CuCdGaS3 (No. 8) was studied in r²SCAN, where its maximum thickness-shear electromechanical coupling coefficient k² equals 1.6 %, its maximum e31,f equals 0.28 C m⁻² and its maximum energy harvesting figure of merit equals 0.8 GPa.
Within r2SCAN+rVV10 and r2SCAN, GeAs4Se8 (No. 216) is found to have a maximum thickness-shear electromechanical coupling coefficient k² of 2.2 %, a maximum e31,f of 0.33 C m⁻² and a maximum energy harvesting figure of merit of 0.4 GPa.
Within r2SCAN+rVV10 and r2SCAN, Ag2ZnI4 (Pmn21) is found to have a maximum thickness-shear electromechanical coupling coefficient k² of 5.1 %, a maximum e31,f of 0.21 C m⁻² and a maximum energy harvesting figure of merit of 0.79 GPa.
Within r2SCAN+rVV10 and r2SCAN, α-K2Te2 is found to have a maximum thickness-shear electromechanical coupling coefficient k² of 0.1 %, a maximum e31,f of 0.02 C m⁻² and a maximum energy harvesting figure of merit of 0.01 GPa.
Within r²SCAN, Hg2GeSiP4 (No. 82) is found to have a maximum thickness-shear electromechanical coupling coefficient k² of 0.7 %, a maximum e31,f of 0.31 C m⁻² and a maximum energy harvesting figure of merit of 0.6 GPa.
MgInAlTe4 (No. 82) was studied in r2SCAN+rVV10 and r2SCAN, where its maximum thickness-shear electromechanical coupling coefficient k² equals 0.9 %, its maximum e31,f equals 0.15 C m⁻² and its maximum energy harvesting figure of merit equals 0.24 GPa.
Within r2SCAN+rVV10 and r2SCAN, ordered AlSb0.5P0.5 (No. 122) is found to have a maximum thickness-shear electromechanical coupling coefficient k² of 0.0 %, a maximum e31,f of 0.05 C m⁻² and a maximum energy harvesting figure of merit of 0 GPa.
Within r2SCAN+rVV10 and r2SCAN, Sn2SeS3 (Pm) is found to have a maximum thickness-shear electromechanical coupling coefficient k² of 0.1 %, a maximum e31,f of 0.09 C m⁻² and a maximum energy harvesting figure of merit of 0.06 GPa.
Within r²SCAN, Y3CuSiSe7 (No. 173) is found to have a maximum thickness-shear electromechanical coupling coefficient k² of 21.7 %, a maximum e31,f of 1.49 C m⁻² and a maximum energy harvesting figure of merit of 11.5 GPa.
Within r²SCAN, TlCd(NO2)3 (No. 146) is found to have a maximum thickness-shear electromechanical coupling coefficient k² of 1.7 %, a maximum e31,f of 0.22 C m⁻² and a maximum energy harvesting figure of merit of 0.51 GPa.
Within r2SCAN+U and HSE06, Sc2HfVO6 (No. 146) is found to have a maximum thickness-shear electromechanical coupling coefficient k² of 0.4 %, a maximum e31,f of 0.40 C m⁻² and a maximum energy harvesting figure of merit of 1.2 GPa.
Within r2SCAN+rVV10 and r2SCAN, Mg3HgSe4 (P-43m) is found to have a maximum thickness-shear electromechanical coupling coefficient k² of 3.7 %, a maximum e31,f of 0.29 C m⁻² and a maximum energy harvesting figure of merit of 1.0 GPa.
Within r2SCAN+rVV10 and r2SCAN, KPrGeSe4 (No. 4) is found to have a maximum thickness-shear electromechanical coupling coefficient k² of 1.6 %, a maximum e31,f of 0.17 C m⁻² and a maximum energy harvesting figure of merit of 0.37 GPa.
Within r²SCAN, SrAlSiH (No. 156) is found to have a maximum thickness-shear electromechanical coupling coefficient k² of 2.4 %, a maximum e31,f of 0.41 C m⁻² and a maximum energy harvesting figure of merit of 1.1 GPa.
defect chalcopyrite HgAl2Se4 was studied in r²SCAN, where its maximum thickness-shear electromechanical coupling coefficient k² equals 2.9 %, its maximum e31,f equals 0.30 C m⁻² and its maximum energy harvesting figure of merit equals 0.91 GPa.
huntite-type LaFe3(BO3)4 was studied in r2SCAN+U and HSE06, where its maximum thickness-shear electromechanical coupling coefficient k² equals 15.8 %, its maximum e31,f equals 1.97 C m⁻² and its maximum energy harvesting figure of merit equals 29.6 GPa.
CaSc2MoO6 (No. 1) was studied in r2SCAN+U and HSE06, where its maximum thickness-shear electromechanical coupling coefficient k² equals 3.0 %, its maximum e31,f equals 0.68 C m⁻² and its maximum energy harvesting figure of merit equals 3.1 GPa.
ZnTi(SO4)3 (No. 161) was studied in r²SCAN, where its maximum thickness-shear electromechanical coupling coefficient k² equals 0.8 %, its maximum e31,f equals 0.27 C m⁻² and its maximum energy harvesting figure of merit equals 0.65 GPa.
MnP4O12 (No. 4) was studied in r2SCAN+U and HSE06, where its maximum thickness-shear electromechanical coupling coefficient k² equals 0.7 %, its maximum e31,f equals 0.11 C m⁻² and its maximum energy harvesting figure of merit equals 0.25 GPa.
SrGe4O9 (No. 150) was studied in r²SCAN, where its maximum thickness-shear electromechanical coupling coefficient k² equals 0.1 %, its maximum e31,f equals 0.10 C m⁻² and its maximum energy harvesting figure of merit equals 0.1 GPa.
Within r²SCAN, ZnAlON (No. 26) is found to have a maximum thickness-shear electromechanical coupling coefficient k² of 7.3 %, a maximum e31,f of 1.01 C m⁻² and a maximum energy harvesting figure of merit of 13.6 GPa.
Within r²SCAN, Zn2AlO2N (No. 36) is found to have a maximum thickness-shear electromechanical coupling coefficient k² of 6.7 %, a maximum e31,f of 1.05 C m⁻² and a maximum energy harvesting figure of merit of 12.0 GPa.
K2FeP2O7 (P-421m) was studied in r2SCAN+U and HSE06, where its maximum thickness-shear electromechanical coupling coefficient k² equals 0.6 %, its maximum e31,f equals 0.15 C m⁻² and its maximum energy harvesting figure of merit equals 0.54 GPa.
IrSbS (No. 29) was studied in r²SCAN, where its maximum thickness-shear electromechanical coupling coefficient k² equals 0.2 %, its maximum e31,f equals 0.21 C m⁻² and its maximum energy harvesting figure of merit equals 0.3 GPa.
SnB4S7 (No. 31) was studied in r²SCAN, where its maximum thickness-shear electromechanical coupling coefficient k² equals 1.4 %, its maximum e31,f equals 0.22 C m⁻² and its maximum energy harvesting figure of merit equals 0.45 GPa.
BaLaON (No. 29) was studied in r²SCAN, where its maximum thickness-shear electromechanical coupling coefficient k² equals 51.3 %, its maximum e31,f equals 2.86 C m⁻² and its maximum energy harvesting figure of merit equals 28.0 GPa.
Within r²SCAN, monoclinic Cu2GeS3 is found to have a maximum thickness-shear electromechanical coupling coefficient k² of 0.2 %, a maximum e31,f of 0.09 C m⁻² and a maximum energy harvesting figure of merit of 0.1 GPa.
Bi2MgTiO6 (No. 146) was studied in r²SCAN, where its maximum thickness-shear electromechanical coupling coefficient k² equals 58.5 %, its maximum e31,f equals 6.57 C m⁻² and its maximum energy harvesting figure of merit equals 59.0 GPa.
ZnGaAlSe4 (No. 82) was studied in r²SCAN, where its maximum thickness-shear electromechanical coupling coefficient k² equals 0.2 %, its maximum e31,f equals 0.08 C m⁻² and its maximum energy harvesting figure of merit equals 0.09 GPa.
Mg2MnSbO6 (No. 1) was studied in r2SCAN+U and HSE06, where its maximum thickness-shear electromechanical coupling coefficient k² equals 2.6 %, its maximum e31,f equals 0.62 C m⁻² and its maximum energy harvesting figure of merit equals 3.3 GPa.
ordered Mg0.75Cd0.25Te (No. 115) was studied in r2SCAN+rVV10 and r2SCAN, where its maximum thickness-shear electromechanical coupling coefficient k² equals 1.4 %, its maximum e31,f equals 0.15 C m⁻² and its maximum energy harvesting figure of merit equals 0.3 GPa.
Within r²SCAN, Al(IO3)3 (No. 173) is found to have a maximum thickness-shear electromechanical coupling coefficient k² of 31.5 %, a maximum e31,f of 0.13 C m⁻² and a maximum energy harvesting figure of merit of 0.17 GPa.